Calculated properties

Calculations on gaseous TeOBr (name: bromooxotellurium) with binary-encounter-Bethe (BEB) theory on Hartree-Fock orbitals with an ωB97M-V threshold (remark: not checked against measurements) yield a total electron ionization cross section at 10 eV of 0.0999 Å², a total electron ionization cross section at 12 eV of 0.527 Å², a total electron ionization cross section at 15 eV of 1.92 Å², a total electron ionization cross section at 20 eV of 4.19 Å², a total electron ionization cross section at 30 eV of 7.05 Å² and a total electron ionization cross section at 50 eV of 9.13 Å².
With transition-state theory on r2SCAN+rVV10, we obtain for the reaction Si-H + HF → Si-F + H2 of one molecule with one Si-H bond in hydrogenated silicon-rich silicon nitride (SRN, a-SiN:H, H atomic fraction 13%) represented by Si52N56H16 (at one 1.49 Å bond picked for a low transition state, with the attacked Si bonded to 1 H, 2 N and 1 Si, and the leaving H to 1 Si) (remark: not checked against measurements; the glass is a bond-switching model; may be several orders of magnitude too high; no tunnelling or back reaction) a log10 of the rate constant in s⁻¹ from the pre-reaction complex at 25 °C of -4.9 and a log10 per-bond rate (s⁻¹, equilibrated with 1 bar of gas, 25 °C) of -4.9.